Computed values

When trigonal CsAu3O2 (P-3m1, no. 164) (-2.25% biaxial strain in the (10-10) plane) is calculated with GW (G₀W₀@PBE), the calculated smallest direct gap is 3.257 eV. We ran GGA-PBEsol on orthorhombic TiV2NbO8 (Cmm2, no. 35) (+1.5% shear strain between [001] and [100]) and found that its net moment is 0.25 μB/atom. When TiN (Fm-3m) (on the lattice of ZrN) is calculated with LDA, the density of states within about 0.2 eV of the Fermi level is 0.570 states/eV per atom and the mean Fermi velocity is 5.560 10⁵ m/s. We ran GGA-PBEsol on Sc3InAl2N6 (Cm) and found that its mean electron mass is 0.29 m_e. When trigonal Ge2SbGaTe5 (P3m1, no. 156) (at 3 GPa) is calculated with LDA, the volume is 25.9 Å³/atom. We ran GGA-PBEsol on monoclinic PdPt3SiGe3 (Pm, no. 6) (-1% biaxial strain in the (001) plane) and found that its density of states within about 0.2 eV of the Fermi level is 0.286 states/eV per atom, its energy relative to the unstrained cell is 2.472 meV/atom and its mean in-plane stress, positive in tension is -2.295 GPa. When cubic Ba6In2NF (Fm-3m, no. 225) (-2.4% uniaxial strain along [001]) is calculated with AM05, the density of states within about 0.2 eV of the Fermi level is 0.870 states/eV per atom. When tetragonal Na2TaNbO6 (P4mm, no. 99) is calculated with PBE0@PBE, the calculated smallest direct gap is 5.113 eV.